LDA run on ZrCuGe (I4/mmm, #139), Ga(Ge), x_Ga = 25% finished: electronic DOS in a window of about ±0.4 eV centered on the Fermi energy = 0.461 states/eV per atom